1. beta-RuP4 (P-1), on the r2SCAN structure: G0W0@r2SCAN calculated energy gap 1.63 eV; vs expt.: band gap 0.64 eV (h, triclinic, powder, 400 to 550 K, thermal gap, twice the resistivity activation energy, resistivity vs temperature)